Calculated properties

Task: estimate the r2SCAN ΔSCF on r2SCAN+rVV10 geometries result for a surface Co atom (bonded to 9 Co, and to Ge of the adsorbate; level with the adsorbate-free surface's top heavy atom) beside the adsorbed product of the step GeH4 → GeH3* + H* on bare Co(0001) (coverage 1.19 per nm²) (remark: its lab check passed, but had no case like this; its calibration, in a metal, may not carry over; the product may have lower forms; about the mean of a spin-split line).
Answer: Co 2p3/2 core-level binding energy (CLBE, Fermi-level reference, aligned to one measured peak) 778.32 eV

Q: What does r2SCAN ΔSCF on r2SCAN+rVV10 geometries give for a surface Co atom (bonded to 7 Si, and to Cl of the adsorbate; 0.4 Å below the adsorbate-free surface's top heavy atom) beside intact adsorbed WOCl4 on uncovered (111) face of CoSi2 with a terminal silicon–cobalt–silicon trilayer (0.91 nm⁻² coverage) (remark: its lab check passed, but had no case like this; partly dissociated, with a bond stretched by over 18%; its calibration, in a metal, may not carry over; at best metastable, as a reacted form is lower)?
A: The Co 2p3/2 core-level binding energy (CLBE, Fermi-level reference, aligned to one measured peak) is 778.27 eV.